Simulation summary

| formula | case | method | remark | isotropic ⁶⁷Zn hyperfine coupling [MHz] | principal ⁶⁷Zn hyperfine value (smallest in size) [MHz] | principal ⁶⁷Zn hyperfine value (middle in size) [MHz] | principal ⁶⁷Zn hyperfine value (largest in size) [MHz] |
|---|---|---|---|---|---|---|---|
| non-crystalline Ga-Zn oxide of metal composition Ga:Zn = 1:5 | Zn atom (neighbours O at 1.93, 1.98, 1.98 and 1.99 Å; nearest metal Zn at 2.89 Å; 4.16 Å from the defect) at interstitial H (charge 0; as H on metal; nearest metals Zn at 1.7 Å, Zn at 1.8 Å, Zn at 3.1 Å, Zn at 3.3 Å and Ga at 3.3 Å) | DFT-r2SCAN | a learned potential made the glass; the structure isn't a minimum in HSE06; the isotropic part lacks core polarization; this form is never the stable one in HSE06 | -16.6 | -13.2 | -16.3 | -20.2 |
| amorphous form of InGaZnO<sub>4</sub> | Zn atom (neighbours O at 1.97, 1.99 and 2.00 Å; H at 1.63 Å; nearest metal Zn at 2.71 Å; 1.63 Å from the defect) at an O vacancy holding two H (charge +1; as two H on metals; the missing O was bonded to 1 Ga and 3 Zn; nearest metals Zn at 1.8 Å, Zn at 1.9 Å, Zn at 2.6 Å, Ga at 3.1 Å and In at 3.4 Å) | DFT-r2SCAN | a learned potential made the glass; the structure isn't a minimum in HSE06; the isotropic part lacks core polarization; this form is never the stable one in HSE06 | 33.8 | 30.5 | 31.4 | 39.4 |